DFT results

aluminum nitride (AlN), complex of sulfur replacing nitrogen and zirconium replacing aluminum (S_{N}–Zr_{Al}), q = +1, S = 1/2, approximate Cs symmetry by HSE → net spin on all the Al atoms 0.17 electrons, net spin on all the N atoms 0.18 electrons, net spin on all the S atoms 0.07 electrons, net spin on all the Zr atoms 0.58 electrons